transition-state theory on rev-vdW-DF2//r2SCAN+rVV10 gives tricarbonyl(trimethylenemethane)ruthenium adsorbed on bare NiSi(010), in the setting Pnma, whose b is the shortest axis (1.13 nm² cell) (remark: not checked against measurements; a lower, reacted state exists; the adsorbed molecule has a nearly broken bond; the slab has a lower form) a k_B T² d ln k_des/dT for molecular desorption at 250 °C of 1.52 eV, a log10 of the first-order rate constant for molecular desorption in s⁻¹ at 150 °C of 1.4, a log10 of the first-order rate constant for molecular desorption in s⁻¹ at 250 °C of 4.9, a log10 of the first-order rate constant for molecular desorption in s⁻¹ at 350 °C of 7.2 and a log10 of the first-order rate constant for molecular desorption in s⁻¹ at 450 °C of 8.9.
PBE0-D3(BJ)//ωB97X-D3(BJ) predicts that the gas-phase dissociation CH3CF=CH2 → CH2=CF + CH3 (parent molecule: 2-fluoropropene) (remark: not checked against measurements) has an energy required to break the bond at T = 0 K of 4.44 eV.
ωB97M-V//r2SCAN+rVV10 gives the reaction Al* + 3 F* + HCOOH(g) → Al vacancy + AlF2(HCOO)(g) + HF(g) at a top Al atom (originally bonded to 5 F) on α-AlF3(01-12), five-coordinated site (1.92 nm² cell) (remark: r2SCAN+rVV10 missed its lab check on which materials etch) a ΔE_rxn per atom removed (overall reaction) of 5.13 eV.
r2SCAN+rVV10 gives one Cr atom on substrate-free monolayer 1H-WS2 with one vacant W site (remark: not checked against measurements; the atom falls into the opening, which then holds it; leaving the opening costs more) a permeation barrier across the sheet, referenced to the landing site of 0.00 eV.
transition-state theory on r2SCAN+rVV10 predicts that the reaction SiH2Cl2(g) → SiHCl2* + H* (dissociative adsorption) at the two atoms of one dimer (bare Si and bare Si) on adsorbate-free Si(001)-(2×1) with one Sb atom immediately below the reaction site (2.36 nm² cell) (remark: this method missed its lab check on barriers) has a log10 k (s⁻¹) for barrier crossing from the adsorbed state, 800 °C of 11.0 and a log10 k (s⁻¹) for barrier crossing from the adsorbed state, 1000 °C of 11.2.
dielectric-dependent range-separated hybrid r2SCAN gives Cr_W in free-standing monolayer 2H-WSe2 (remark: a charge is only barely stable) a q at E_F = E_VBM + E_g/2 of 0.00 e, a maximum stable charge state of 1 e and a q_min (stable charge states) of -1 e.
PBE0-D3(BJ) predicts that gaseous In(OAc) has a dipole moment of 0.50 D, a highest occupied molecular orbital (HOMO) energy of -6.80 eV, a calculated ΔE_HOMO-LUMO of 5.20 eV, a zero-point vibrational energy (ZPVE) of 132.3 kJ mol⁻¹, an absolute entropy at 298 K (standard state) of 343 J/(mol K) and a strongest IR band position (harmonic) of 1502 cm-1.
HSE06 ΔSCF on r2SCAN+rVV10 geometries gives an S atom (in SH; bonded to H, and to Mg of the surface; accepting an H bond from O) of reacted H2S (split into SH (on Mg) and H (on O)) on clean MgO(100) (coverage 0.71 per nm²) (remark: not checked against measurements; other products may be lower) a shift in S 2p3/2 core ionisation energy relative to sulfur attached to 2 H in H2S gas of -4.67 eV.
r2SCAN on r2SCAN+rVV10 geometries gives a surface Ti atom (bonded to 5 N, and to O of the adsorbate; 0.5 Å above the adsorbate-free surface's top heavy atom) beside the adsorbed product of the step RuO4 → RuO3* + O* on clean TiN(100) (coverage 0.86 per nm²) (remark: may be in another magnetic state; the product may have lower forms) a ground-state partial charge on Ti from Bader analysis of 1.98 e and a local spin moment m_s(Ti) in the ground state of 0.00 μB.
ωB97M-V without VV10//ωB97X-D3(BJ) predicts that gaseous Zn(OAc)2 (name: bis(acetato)zinc) has a μ of 0.12 D.
DFT (r2SCAN) predicts that an O atom (neighbours Zn at 1.92 Å (which has 4 O), In at 2.13 Å (5 O), Ga at 2.16 Å (4 O), In at 2.21 Å (6 O); 2.45 Å from the defect) at an O vacancy (charge 0; the missing O was bonded to 2 Ga and 1 Zn; nearest metals Ga at 1.6 Å, Ga at 1.6 Å, Zn at 2.4 Å, Zn at 3.2 Å and Zn at 3.6 Å) in non-crystalline In–Ga–Zn oxide with [In]:[Ga]:[Zn] = 1:1:2 (remark: such values missed their lab check; a learned potential made the glass) has a nuclear quadrupole coupling constant C_Q of ¹⁷O of -2.73 MHz and an EFG tensor asymmetry of 0.32.
r2SCAN+rVV10 predicts that a P4mm BaTiO3(001) slab between two SrO-terminated SrIrO3(001) electrodes held at the same potential (17 cation planes thick, ending in TiO2, cubic perovskite SrIrO3 strained to fit the film, abrupt single-domain model) (remark: the same calculation in HSE06 missed its lab check) has an electron Schottky barrier height with polarization pointing away from the interface of 1.09 eV, an electron injection barrier at the electrode to which the polarization points of 0.46 eV, a hole barrier Φ_h at the interface with negative bound polarization charge of 1.12 eV and a hole Schottky barrier height with polarization pointing toward the interface of 1.75 eV.
LAK predicts that orthorhombic K [No. 63] (r2SCAN structure, axes a < b < c) (remark: in the main functional it relaxed into a higher symmetry) has a ballistic-limit conductance per cross-sectional area, current crossing the (001) plane of 0.325 ×10¹⁵ S/m², a ballistic-limit conductance per cross-sectional area, current crossing the (100) plane of 0.326 ×10¹⁵ S/m², a ballistic-limit conductance per cross-sectional area, current crossing the (010) plane of 0.326 ×10¹⁵ S/m², a ballistic-limit conductance per cross-sectional area, current crossing the (110) plane of 0.326 ×10¹⁵ S/m², a ballistic-limit conductance per cross-sectional area, current crossing the (101) plane of 0.327 ×10¹⁵ S/m² and a ballistic-limit conductance per cross-sectional area, current crossing the (011) plane of 0.327 ×10¹⁵ S/m².
r2SCAN+rVV10 gives the reaction Si-N + NH3 → Si-NH2 + H-N of one molecule with one Si-N bond in hydrogenated amorphous silicon carbonitride (SiCN:H) with 21% H (modelled as Si46N32C26H28) (at one 1.84 Å bond picked for a low transition state, with the attacked Si bonded to 1 N and 3 C, and the leaving N to 3 Si at angles of 84° and 132° to the bond) (remark: the glass is a bond-switching model; this glass's gap and easiest reactions may be those of defects; rough, as the saddle's unstable mode wasn't resolved) a ZPE of the transition state minus that of the free gas and the empty glass of 0.14 eV.
DFT (r2SCAN) gives Ru at the Σ13 (510) symmetric tilt grain boundary about [001] in fcc Cu (one solute atom per 0.98 nm²) (remark: not checked against measurements) a segregation energy to the free surface, referenced to a substitutional solute in bulk Cu, without solute migration to another surface site after cleavage (negative favours segregation) of 0.55 eV.
PBEsol + Boltzmann transport with a constant mean free path predicts that tetragonal CdZr [No. 129] (r2SCAN structure) (remark: not checked against measurements) has an orbital magnetoresistance with the field perpendicular to the current (three-axis average, field × mean free path = 100 T nm) of 1.2 %, an orbital magnetoresistance with the field perpendicular to the current (three-axis average, field × mean free path = 1000 T nm) of 46 %, a longitudinal orbital magnetoresistance Δρ/ρ at Bℓ = 100 T nm, averaged over three axes of 0.66 % and a longitudinal orbital magnetoresistance Δρ/ρ at Bℓ = 1000 T nm, averaged over three axes of 20 %.